DFT results

Task: estimate the hybrid DFT (HSE06) result for In on Sn's site in rutile SnO2 (space group P42/mnm) (charge 0, spin 1/2, about Cs symmetry, nucleus: Sn with 6 O at 2.06 to 2.08 Å, 3.69 Å from the atom with the most spin).
Answer: Voronoi spin population of the atom 0.000 electrons

Q: What does hybrid DFT (HSE06) give for the Bi<sub>Si</sub>–V<sub>Si</sub> complex in Si (charge -1, spin 1, about C3v symmetry, nucleus: Si with 4 Si at 2.36 Å, 3.91 Å from the atom with the most spin, mean of 3 alike)?
A: The Voronoi spin population of the atom is 0.021 electrons, the PAW-sphere s spin population of the atom is 0.002 electrons, the p-projected spin magnetization within the atom's PAW sphere is 0.008 electrons and the atomic d spin population ρ<sub>d</sub> (PAW sphere) is 0.001 electrons.

Task: estimate the hybrid DFT (HSE06) result for the Ba<sub>Hf</sub>–W<sub>Hf</sub> complex in monoclinic HfO<sub>2</sub> (space group P2<sub>1</sub>/c, no. 14) (charge -2, spin 1, about C1 symmetry, nucleus: W with 7 O at 1.94 to 2.27 Å, part of the defect and with the most spin).
Answer: Voronoi spin population of the atom 1.473 electrons, PAW-sphere s spin population of the atom 0.071 electrons, p-projected spin magnetization within the atom's PAW sphere 0.005 electrons, atomic d spin population ρ<sub>d</sub> (PAW sphere) 1.401 electrons and atomic f spin population ρ<sub>f</sub> (PAW sphere) 0.001 electrons

Task: estimate the r²SCAN on HSE06 geometries result for the La<sub>Hf</sub>–Si<sub>Hf</sub> complex in zircon-type HfSiO<sub>4</sub> (charge -2, spin 1/2, about C1 symmetry, nucleus: O with 1 Si at 1.63 Å and 1 Hf at 2.09 Å, 2.2 Å from the atom with the most spin).
Answer: Voronoi spin population of the atom 0.054 electrons

Q: What does PBEsol on HSE06 geometries give for Si on C's site next to Ti on Si's site in 4H-SiC (space group P63mc) (4H polytype, charge +1, spin 1/2, on the quasi-cubic site of C and the quasi-cubic site of Si, about C3v symmetry, nucleus: Ti with 4 C at 1.97 to 2.16 Å and 4 Si at 2.49 to 2.57 Å, part of the defect, 2.49 Å from the atom with the most spin)?
A: The Voronoi spin population of the atom is 0.163 electrons.

Q: What does r²SCAN on HSE06 geometries give for the W<sub>Hf</sub>–V<sub>O</sub> complex in ordered Hf<sub>0.5</sub>Zr<sub>0.5</sub>O<sub>2</sub> (space group Pc, no. 7) (polar orthorhombic phase, Hf and Zr in alternate (001) planes, charge -1, spin 1/2, on the O site with 1 Hf and 2 Zr at a mean 2.11 Å, about C1 symmetry, nucleus: O with 1 Hf at 2.06 Å, 1 W at 2.06 Å and 1 Zr at 2.26 Å, 2.06 Å from the atom with the most spin) (remark: this charge is never the stable one; the ground state is unsure)?
A: The Voronoi spin population of the atom is 0.060 electrons.

Q: What does DD-PBE0 on HSE06 geometries give for Ta on Si's site in zinc-blende SiGe (space group F-43m) (an ordered alloy, charge 0, spin 1/2, about D2d symmetry, nucleus: Ge with 3 Si at 2.39 to 2.40 Å and 1 Ta at 2.53 Å, 2.53 Å from the atom with the most spin, mean of 4 alike)?
A: The Voronoi spin population of the atom is 0.021 electrons.

Task: estimate the hybrid DFT (HSE06) result for the Ge<sub>Al</sub>–Si<sub>Al</sub> complex in AlN (charge +1, spin 1/2, about Cs symmetry, nucleus: Al with 4 N at 1.88 to 1.90 Å, 3.16 Å from the atom with the most spin, mean of 2 alike) (remark: this charge is never the stable one).
Answer: Voronoi spin population of the atom 0.008 electrons, PAW-sphere s spin population of the atom 0.001 electrons, p-projected spin magnetization within the atom's PAW sphere 0.001 electrons and atomic d spin population ρ<sub>d</sub> (PAW sphere) 0.001 electrons

Q: What does DD-PBE0 on HSE06 geometries give for interstitial vanadium (V, which isn't a vacancy) in diamond-cubic Ge (space group Fd-3m) (at the measured lattice, charge +1, spin 2, about Td symmetry, nucleus: Ge with 4 Ge at 2.45 Å, 4.71 Å from the atom with the most spin, mean of 12 alike) (remark: a mean over unlike nuclei or directions)?
A: The Voronoi spin population of the atom is 0.005 electrons.

Q: What does hybrid DFT (HSE06) give for N on O's site next to O on N's site in Si2N2O (space group Cmc21) (charge -1, spin 1/2, about C1 symmetry, nucleus: Si with 1 O at 1.61 Å and 2 N at 1.75 Å, with the most spin) (remark: this charge is never the stable one)?
A: The Voronoi spin population of the atom is 0.623 electrons, the PAW-sphere s spin population of the atom is 0.103 electrons, the p-projected spin magnetization within the atom's PAW sphere is 0.168 electrons and the atomic d spin population ρ<sub>d</sub> (PAW sphere) is 0.019 electrons.

Task: estimate the r²SCAN on HSE06 geometries result for the point defect Tc<sub>Ti</sub> in tetragonal SrTiO<sub>3</sub> (space group I4/mcm, no. 140) (charge 0, spin 3/2, about C1 symmetry, nucleus: Ti with 6 O at 1.88 to 2.05 Å, 3.9 Å from the atom with the most spin, mean of 3 alike) (remark: some of the distortion may be the host's own).
Answer: Voronoi spin population of the atom 0.030 electrons

Q: What does r²SCAN on HSE06 geometries give for the point defect Nb<sub>Mg</sub> in MgO (charge +2, spin 1/2, about D4h symmetry, nucleus: Nb with 6 O at 2.00 to 2.09 Å, part of the defect and with the most spin)?
A: The Voronoi spin population of the atom is 0.752 electrons.